K2RuCl6 (Fm-3m): theory against experiment

Density: calculated: GGA-PBE 2.64 g/cm³ | expt.: 2.782 g/cm³